InGa3O6 in Cm, neutral oxygen vacancy (site 4 of 6), supercell size: 30 atoms, reference: pure elements
functional: PBE
formation enthalpy: 4.07 eV

ZnAl2O4 spinel, neutral aluminum vacancy, supercell size: 28 atoms, reference: pure elements
functional: MACE-MPA-0 (machine-learned potential)
formation enthalpy: 11.52 eV

Sn2Ge3Si7 in P3m1, neutral Ge vacancy (site 1 of 3), 36-atom cell, from the pure elements
functional: LDA
remark: doubtful: it includes the strain energy of another functional's geometry
formation enthalpy: 3.05 eV

graphite (C) in P63/mmc, neutral vacancy (site 1 of 2), supercell size: 36 atoms, reference: pure elements
functional: PET-OMat-S (machine-learned potential)
remark: doubtful: it includes the strain energy of another functional's geometry
formation enthalpy: 7.44 eV

HfTiN2 in P2/m, neutral hafnium vacancy (site 2 of 2), supercell size: 24 atoms, reference: pure elements
functional: rev-vdW-DF2
remark: doubtful: it includes the strain energy of another functional's geometry
formation enthalpy: 3.13 eV

TaWAl10 in P312, neutral tantalum-on-aluminum antisite (site 2 of 5), supercell size: 36 atoms, reference: pure elements
functional: PBE
formation enthalpy: -0.36 eV

Cd2MgZnS3Te in Pm, neutral native sulfur interstitial, supercell size: 32 atoms, reference: pure elements
functional: r2SCAN
formation enthalpy: 1.31 eV

Si8CGe7 in P1, neutral silicon vacancy (site 4 of 4), supercell size: 32 atoms, reference: pure elements
functional: r2SCAN
formation enthalpy: 2.64 eV

In2NS in R-3m, neutral sulfur-on-nitrogen antisite, supercell size: 28 atoms, reference: pure elements
functional: PBEsol
remark: doubtful: it includes the strain energy of another functional's geometry
formation enthalpy: -1.21 eV

TaWS4 in P-6m2, neutral tungsten vacancy, supercell size: 24 atoms, reference: pure elements
functional: rVV10
remark: doubtful: it includes the strain energy of another functional's geometry
formation enthalpy: 5.57 eV

SnGe3Te4 in Cm, neutral tin vacancy, supercell size: 32 atoms, reference: pure elements
functional: LAK
remark: doubtful: it includes the strain energy of another functional's geometry
formation enthalpy: -0.38 eV

δ-WN in P-6m2, neutral B interstitial, 36-atom cell, N-rich
functional: PET-MAD-S 1.6 (machine-learned potential)
formation enthalpy: 2.83 eV

zinc-blende BP in F-43m, neutral B vacancy, 54-atom cell, P-rich
functional: PBEsol
remark: doubtful
formation enthalpy: 2.72 eV

InAlN2 in P3m1, neutral nitrogen vacancy (next to 1 Al and 3 In), supercell size: 36 atoms, reference: pure elements
functional: PBE
formation enthalpy: 1.66 eV

BiSbSe3, neutral Bi vacancy in a sheet, 20-atom cell, from the pure elements
functional: LDA
remark: doubtful: it includes the strain energy of another functional's geometry
formation enthalpy: 3.46 eV

NiCu2Al3 in P2/m, neutral nickel vacancy, supercell size: 24 atoms, reference: pure elements
functional: r2SCAN
remark: doubtful: it includes the strain energy of another functional's geometry
formation enthalpy: 1.38 eV